At the ωB97M-V//ωB97X-D3(BJ) level, the gas-phase dissociative ionization e⁻ + ZnEt2(NHMe2) → ZnEt2 + HNMe2⁺ + 2 e⁻ (remark: not checked against measurements) shows a 0 K thermochemical limit for the reaction of 8.64 eV.

At the B2GP-PLYP-D3(BJ)//ωB97X-D3(BJ) level, the gas-phase ion-pair formation e⁻ + GaMe(OMe)2 → GaMe(OMe)⁺ + OCH3⁻ + e⁻ (remark: not checked against measurements) shows a 0 K thermochemical limit for the reaction of 8.92 eV.

At the B2GP-PLYP-D3(BJ)//ωB97X-D3(BJ) level, the gas-phase ion-pair formation e⁻ + Mo(CO)3(PMe3) → Mo(CO)3⁻ + PMe3⁺ + e⁻ (remark: not checked against measurements) shows a 0 K thermochemical limit for the reaction of 8.35 eV.

At the B2GP-PLYP-D3(BJ)//ωB97X-D3(BJ) level, the gas-phase dissociative ionization e⁻ + InMe3(PMe3) → InMe3⁺ + PMe3 + 2 e⁻ (remark: not checked against measurements) shows a 0 K thermochemical limit for the reaction of 8.76 eV.

At the ωB97M-V//ωB97X-D3(BJ) level, the gas-phase dissociative electron attachment e⁻ + TaO2H → Ta(O)H⁻ + O (remark: not checked against measurements) shows a 0 K thermochemical limit for the reaction of 5.78 eV.

At the CCSD(T)//ωB97X-D3(BJ) level, the gas-phase reaction e + Se(CF3) → CF3⁺ + Se + 2e (remark: not checked against measurements) shows a 0 K thermochemical limit for the reaction of 11.61 eV.

According to CCSD(T)//ωB97X-D3(BJ), electron-impact ion-pair formation from gas-phase CHF3 giving CHF2⁺ and F⁻ (remark: not checked against measurements) has a 0 K thermochemical limit for the reaction of 10.76 eV.

According to r²SCAN-D4//ωB97X-D3(BJ), the gas-phase dissociative electron attachment e⁻ + Hdmae → (CH3)2NCHCH2OH⁻ + H (parent molecule: 2-dimethylaminoethanol) (remark: not checked against measurements) has a 0 K thermochemical limit for the reaction of 3.52 eV.

At the B2GP-PLYP-D3(BJ)//ωB97X-D3(BJ) level, the gas-phase dissociative ionization e⁻ + InH3(NHMe2) → InH3 + HNMe2⁺ + 2 e⁻ (remark: not checked against measurements) shows a 0 K thermochemical limit for the reaction of 9.12 eV.

According to r²SCAN-D4//ωB97X-D3(BJ), the gas-phase dissociative ionization e⁻ + MgCl(NHMe) → Mg(NHMe)⁺ + Cl + 2 e⁻ (remark: not checked against measurements) has a 0 K thermochemical limit for the reaction of 11.88 eV.

At the r²SCAN-D4//ωB97X-D3(BJ) level, the gas-phase EI fragmentation pathway CF2ICF2I + e⁻ → CF2ICF2 + I⁺ + 2e⁻ (parent molecule: tetrafluoro-1,2-diiodoethane) shows a 0 K thermochemical limit for the reaction of 12.39 eV.

At the B2GP-PLYP-D3(BJ)//ωB97X-D3(BJ) level, the gas-phase dissociative electron attachment e⁻ + SnCl(NMe2) → SnCl⁻ + NMe2 (remark: not checked against measurements) shows a 0 K thermochemical limit for the reaction of 1.57 eV.

According to CCSD(T)//ωB97X-D3(BJ), the gas-phase dissociative electron attachment e⁻ + ZrCl3(NH2) → ZrCl3 + NH2⁻ (remark: not checked against measurements) has a 0 K thermochemical limit for the reaction of 3.55 eV.

At the PBE0-D3(BJ)//ωB97X-D3(BJ) level, electron-impact ion-pair formation from gas-phase CFI3 giving CFI2⁺ and I⁻ (remark: not checked against measurements) shows a 0 K thermochemical limit for the reaction of 6.48 eV.

According to PBE0-D3(BJ)//ωB97X-D3(BJ), e + Cu(PH3) → PH3+ + Cu- + e (ion-pair production, gas phase) (remark: not checked against measurements) has a 0 K thermochemical limit for the reaction of 9.12 eV.

At the r²SCAN-D4//ωB97X-D3(BJ) level, the gas-phase dissociative electron attachment e⁻ + ZrMeCl → ZrCl⁻ + CH3 (remark: not checked against measurements; a ground state's spin is unsure) shows a 0 K thermochemical limit for the reaction of 1.99 eV.

According to PBE0-D3(BJ)//ωB97X-D3(BJ), the gas-phase dissociative ionization e⁻ + GeCl3(NHMe) → GeCl2(NHMe)⁺ + Cl + 2 e⁻ (remark: not checked against measurements) has a 0 K thermochemical limit for the reaction of 11.28 eV.

At the CCSD(T)//ωB97X-D3(BJ) level, the gas-phase dissociative electron attachment e⁻ + SiMe3Cl → SiMe3 + Cl⁻ (remark: not checked against measurements) shows a 0 K thermochemical limit for the reaction of 1.51 eV.

According to ωB97M-V//ωB97X-D3(BJ), the gas-phase dissociative electron attachment e⁻ + MoO2Cl(OMe) → MoO2(OMe)⁻ + Cl (remark: not checked against measurements) has a 0 K thermochemical limit for the reaction of 2.30 eV.

According to ωB97M-V//ωB97X-D3(BJ), electron-impact ion-pair formation from gas-phase InF2(NH2) giving InF(NH2)⁺ and F⁻ (remark: not checked against measurements) has a 0 K thermochemical limit for the reaction of 9.04 eV.

According to CCSD(T)//ωB97X-D3(BJ), the process PdCl(g) + e⁻ → Pd⁺(g) + Cl(g) + 2e⁻ (remark: not checked against measurements; includes a large, rough spin-orbit shift) has a 0 K thermochemical limit for the reaction of 11.09 eV.

According to CCSD(T)//ωB97X-D3(BJ), the gas-phase dissociative ionization e⁻ + (CH2SiH2)2 → C2H7Si2 (SMILES [CH]1[SiH2]C[SiH2]1) + H⁺ + 2 e⁻ (parent molecule: 1,3-disilacyclobutane) (remark: not checked against measurements) has a 0 K thermochemical limit for the reaction of 17.79 eV.

At the PBE0-D3(BJ)//ωB97X-D3(BJ) level, Ir(SiH3)(g) + e⁻ → Ir(g) + SiH3⁻(g) (remark: not checked against measurements) shows a 0 K thermochemical limit for the reaction of 1.71 eV.

At the B2GP-PLYP-D3(BJ)//ωB97X-D3(BJ) level, the gas-phase dissociative ionization e⁻ + La(iPrCp)2 → La(iPrCp) + iPrCp⁺ (rearranged) + 2 e⁻ (remark: not checked against measurements; a ground state's spin is unsure) shows a 0 K thermochemical limit for the reaction of 11.47 eV.